Computed values

| Formula | Space group | Case | Theory | Remark | Formation enthalpy [eV] |
|---|---|---|---|---|---|
| ordered Ge1.5Si1.5N4 | C2, No. 5 | neutral missing Si atom (site 1 of 2), 28-atom cell, from the pure elements | DFT (LDA) | doubtful: it includes the strain energy of another functional's geometry | 11.33 |